Calculated properties

diffusion of the O vacancy in bulk monoclinic HfO2, charge 0 by HSE06 (remark: the same calculation in r2SCAN missed its lab check; not relaxed in its magnetic state) → migration barrier of the O vacancy 2.09 eV
metal-ferroelectric-metal stack of (001)-oriented P4mm PbTiO3 and Au(001) electrodes at zero bias, 16 cation planes thick, ending in TiO2 below and PbO above, fcc Au strained to fit the film, abrupt single-domain model, polarized toward the top interface by LDA on r²SCAN+rVV10 geometries (remark: not checked against measurements; the electrode is strained by up to 5.7%; a band edge may be pinned at the Fermi level) → out-of-plane electric field in the film (negative if it opposes the polarization) -2.3 MV/cm
Ge in the Σ5 (001) twist grain boundary of FCC Cu, most stable site, one solute atom per 0.64 nm² by r2SCAN → shortest Ge-Cu distance from the solute 2.36 Å, Bader charge of the Ge solute -0.02 e, Voronoi volume of the Ge solute 12.6 Å³
WN in Pm-3m, helium trapped by the nitrogen vacancy, He next to 5 N by r2SCAN (remark: rough, from a coarse k-mesh) → relaxation volume 1.6 Å³
α-cristobalite SiO2 (101) with silanol number αOH = 4.9 nm⁻² (single silanols), C atom (in C8H20HfN2; bonded to 2 H, N and C; C-N 1.45 Å, C-C 1.53 Å) of the adsorbed product of the step O-Hf(NEt2)3* + H → O-Hf(NEt2)2* + HNEt2 (earlier: Hf(NEt2)4 binds at O-H and loses NEt2 as HNEt2), coverage 0.61 per nm² by r²SCAN on r²SCAN+rVV10 geometries (remark: the product may have lower forms) → Bader charge of C (ground state) 0.40 e, Bader charge of C (with the core hole, counting its charge) -0.73 e, adsorbate's gain of Bader electrons with the core hole (which overstates the charge transfer) 0.15
wurtzite GaN in P63mc, Si on Ga's site next to a vacancy of Ga, charge 0, C1 symmetry by r2SCAN (remark: the ground state's spin is unsure) → bond length Si-N (the shortest at the defect) 1.696 Å, net spin moment 2 μB
reaction MoHCp(CO)3* + O* → MoH(CO)3* + cyclo[CH(O)CHCHCHCH]* on Mo(110) precovered with 11.4 O per nm², 1.75 nm² cell by r²SCAN+rVV10//rev-vdW-DF2 (remark: the same calculation in rev-vdW-DF2 missed its lab check on clean surfaces' barriers; the layer has a lower arrangement that the search missed; the barrier may be far too high, as the path may not begin at the reactant's lowest pose; only an estimate, as no saddle converged; the clean surface's cell may differ in width; the clean surface's value is doubtful) → energy of the transition state less that on the clean surface, both relative to the gas 4.12 eV
O_i in low-density a-InGaZnO4 (ρ = 5.53 g/cm³), at a site where it rests at charge 0 as a peroxide ion, with O bonded to Ga at 1.87 Å, Zn at 1.95 Å, and O bonded to Zn at 1.96 Å, Zn at 2.19 Å by r2SCAN (remark: a learned potential made the glass; not checked against measurements, and a related check on crystals missed; one site in one model; includes a lasting rearrangement of the glass) → transition level above valence band (0/-2) 0.11 eV
intermediate in the aqueous cleavage of the Si-Si bond of SiH2-Si on an edge of a ten-atom cage cut from silicon and capped with H, as on a (100) face (a cluster model of silicon) by water (helped by NH3), 3 further explicit waters, etchant at 1 mol/L, direct path with no adduct; at this point: with the bond broken and a new group on the center by ωB97M-V/SMD//B3LYP-D4 → intrinsic atomic orbital charge on the central Si 0.86 e, intrinsic atomic orbital charge on the leaving Si -0.39 e, Si-O Wiberg bond order (new bond) 0.73
SiH3 adsorbed on Ru/Si-terminated CsCl-type RuSi(110) precovered with 16.5 Ru per nm², 0.97 nm² cell by rev-vdW-DF2 (remark: the program warned about an electronic state) → net Bader charge on the adsorbate 0.28 e, work function change on adsorption -0.11 eV, highest harmonic wavenumber of the adsorbate 2095 cm-1
otherwise clean AlSb(110), reaction Cl* + H* → HCl(g) (recombinative desorption) at two top atoms that face each other across a trough (Al-Cl and Sb-H), 1.61 nm² cell by rev-vdW-DF2//r²SCAN+rVV10 (remark: not checked against measurements) → reaction energy (to the separated products) 1.24 eV
the reaction Ir(MeCp)(cod)* + H* → Ir(cod)* + MeCpH* on Ir(100), MeCpH: 1-methylcyclopentadiene, cod: 1,5-cyclooctadiene by r²SCAN+rVV10//rev-vdW-DF2 (remark: the same calculation in rev-vdW-DF2 missed its lab check; the path may rise further; only an estimate, as no saddle converged) → activation barrier from the separately adsorbed reactants 0.03 eV
bare Si(100), with buckled dimers (p(2×2)), Si atom (in C4H12NSi; bonded to 2 H and N, and to Si of the surface) of reacted SiH2(NEt2)2 (split into C4H12NSi (on Si) and C4H10N (on Si)), coverage 0.42 per nm² by r²SCAN+rVV10 (remark: other products may be lower) → bond length Si-H 1.48 Å, bond length Si-N 1.88 Å, bond length Si-Si (to the surface) 2.32 Å, height above the adsorbate-free surface's top heavy atom 1.8 Å
2H-WSe2 in P6_3/mmc, P_{Se}, net spin 1 μB at charge 0 and 0 μB at charge -1 by r2SCAN (remark: depends on the cell's size; such barriers missed their lab check, and real ones can be far lower) → Marcus capture barrier (hole capture at charge -1) 0.04 eV
clean (0001) surface of ruthenium, band of the symmetric Co-C stretch of CH bonded to two C and Co (one mode per cell) at the reacting site after the step CoCp(CO)2 → Co(C5H5)(CO)* + CO*, 1.0 nm² cell by r²SCAN+rVV10 (remark: the product may have lower forms) → mean length of the stretching bonds 2.062 Å, Cartesian force constant between the bond's two atoms (along the bond) 5.4 eV/Å², share of the named motion in the band 73 %
wurtzite GaN with 8.33% Ca and 8.33% Hf on the cation sublattice, (0001) film at -2% biaxial strain, one quasi-random Ga40Ca4Hf4N48 cell, uniform polarization reversal through the layered hexagonal structure by PBEsol (remark: the same calculation in r2SCAN+rVV10 missed its lab check; real films switch at far lower fields) → intrinsic coercive field from the path's steepest slope (forward) 41.5 MV/cm, intrinsic coercive field from the path's steepest slope (backward) 38.4 MV/cm
wurtzite-phase AlN(0001) layer between two aluminum (111) contacts held at the same potential, 8 cation planes thick, fcc Al strained to fit the film, abrupt single-domain model, polarized from bottom to top, with one N vacancy in the outermost layer at the bottom interface, one per 58 Å², neutral cell by PBEsol with a finer k-mesh on r²SCAN+rVV10 geometries (remark: not checked against measurements; an electrode reconstructed) → vacancy formation energy (relative to N2 at 0 K, uncorrected) 3.58 eV
amorphous InZnO_x (In/Zn = 2/1), In atom (bonded to 4 O and 1 H; to 5 O without the defect; 2.04 Å from the defect) at an O vacancy holding two H (charge +2; as one H on metal and a hydroxyl; the missing O was bonded to 1 In and 2 Zn; nearest metals Zn at 1.7 Å, In at 2.1 Å, Zn at 2.5 Å, In at 3.4 Å and In at 3.5 Å) by HSE06 on r²SCAN geometries (remark: such values missed their lab check, which had only other elements; a learned potential made the glass) → quadrupole coupling C_Q of ¹¹⁵In 254 MHz
gaseous TeOCl, name: chlorooxotellurium by binary-encounter-Bethe (BEB) theory on G0W0 levels//ωB97X-D3(BJ) (remark: not checked against measurements) → total electron-impact ionization cross section at 10 eV 0.0718 Å², total electron-impact ionization cross section at 12 eV 0.368 Å², total electron-impact ionization cross section at 15 eV 1.64 Å², total electron-impact ionization cross section at 20 eV 3.91 Å², total electron-impact ionization cross section at 30 eV 6.90 Å², total electron-impact ionization cross section at 50 eV 9.24 Å²
vacancy-compensated Mg-doped Pca2₁ Hf0.25Zr0.75O2, Mg on 3.12% of cation sites and vacancies on 1.56% of O sites, stress-free, one quasi-random Zr24Hf7MgO63 cell by r2SCAN (remark: not checked against measurements) → mean optical permittivity 4.88
Si2H6 adsorbed on bare hexagonal La2O3(0001), coverage 0.83 per nm², intact by rev-vdW-DF2//r²SCAN+rVV10 (remark: not checked against measurements; at best metastable, as a reacted form is lower in r2SCAN+rVV10) → adsorption energy (negative if bound) -0.47 eV
gaseous propene, C atom (bonded to 3 H and C), isolated molecule by CCSD(T) with a fixed core hole on r²SCAN+rVV10 geometries → core-level C 1s binding-energy shift (relative to C bonded to 4 H in gaseous CH4) 0.02 eV
reaction Rh(cod)(Cp)* → Rh(Cp)* + cod* on Rh(111) precovered with 7.6 CO per nm², 1.57 nm² cell, cod: 1,5-cyclooctadiene by RPBE//rev-vdW-DF2 (remark: the barrier may be too high, as the path starts above the reactants' lowest state; DFT didn't follow the whole path; the reactant is unbound in this method, so this means little) → activation barrier from the adsorbed reactant 3.17 eV
sinoite (Si2N2O), P_{Si}, net spin 0 μB at charge -1 and 1 μB at charge -2 by HSE06 (remark: it has rearranged away from the named sites; one charge is never the lowest (negative U); such barriers missed their lab check, and real ones can be far lower) → classical capture barrier from the configuration-coordinate curves (electron capture at charge -1) 0.61 eV
amorphous indium gallium zinc oxide with an atomic ratio of In:Ga:Zn = 1:1:4, O atom (neighbours Ga at 1.87 Å (which has 4 O), Zn at 1.94 Å (4 O), In at 2.13 Å (5 O); 2.86 Å from the defect) at an O vacancy (charge +2; the missing O was bonded to 1 In and 2 Zn; nearest metals Zn at 1.9 Å, Zn at 2.2 Å, Zn at 2.6 Å, In at 3.0 Å and In at 3.4 Å) by LAK on r²SCAN geometries (remark: such values missed their lab check; a learned potential made the glass) → quadrupole coupling C_Q of ¹⁷O 3.87 MHz, field-gradient asymmetry η 0.26
amorphous In-Ga-Zn oxide (In:Ga:Zn = 3:1:1), O atom (bonded to 1 In, 1 Ga and 2 Zn; 3.01 Å from the defect) at an O vacancy holding one H (charge +1; as H on metal; the missing O was bonded to 3 In; nearest metals In at 2.0 Å, In at 2.1 Å, In at 2.3 Å, Zn at 2.8 Å and Ga at 3.3 Å) by LAK on r²SCAN geometries (remark: such values missed their lab check; a learned potential made the glass; includes a lasting rearrangement of the glass) → quadrupole coupling C_Q of ¹⁷O -2.06 MHz
reaction Al(hfac)I* → AlI* + hfac* on Al/Cu-terminated θ-CuAl2(101), hfac: hexafluoroacetylacetonate by rev-vdW-DF2 (remark: the surface itself rearranges) → Al-O distance in the transition state (breaking bond) 3.00 Å, magnitude of the transition state's imaginary frequency (rigid slab) 37 cm-1, net Bader charge on the adsorbate in the transition state -1.75 e, zero-point correction to the forward barrier -0.05 eV
reaction Ti(CH3)2Cp2* → Ti(cyclo[CCHCHCHCH])(CH3)2(Cp)* + H* on Si-terminated C54-TiSi2(111) precovered with 8.8 Si per nm², 1.82 nm² cell by harmonic transition-state theory on RPBE//rev-vdW-DF2 (remark: the search may have missed a lower arrangement of the layer; may be too fast, as any rise to the separated fragments isn't counted) → log10 of the reaction probability per collision from the gas (300 °C) -17.8
Al in Fm-3m, randomly placed Mo atoms on Al sites, 5.8 per 100 lattice sites by r²SCAN on PBEsol geometries → density of states at the Fermi level 0.38 states/(eV atom)
wurtzite AlN with 16.7% Ca and 16.7% Zr on the cation sublattice, (0001) film at +3% biaxial strain, one quasi-random Al32Ca8Zr8N48 cell, uniform polarization reversal through the layered hexagonal structure by r²SCAN+rVV10 → mean travel of the anions relative to the cations 0.932 Å, effective charge of an anion over its travel -3.14 e
gaseous Ta(NtBu)F2, name: (tert-butylimido)difluorotantalum by binary-encounter-Bethe (BEB) theory on G0W0 levels//ωB97X-D3(BJ) (remark: not checked against measurements) → total electron-impact ionization cross section at 70 eV 20.6 Å², total electron-impact ionization cross section at 100 eV 20.4 Å², total electron-impact ionization cross section at 200 eV 16.6 Å², total electron-impact ionization cross section at 500 eV 10.0 Å², total electron-impact ionization cross section at 1000 eV 6.15 Å²
the reaction SiClCH2CHCH2* → CH2CHCH2* + SiCl* on Co/Si-terminated CoSi2(110) by RPBE//rev-vdW-DF2 (remark: not checked against measurements; the surface itself rearranges) → reaction energy (each species adsorbed separately) -0.09 eV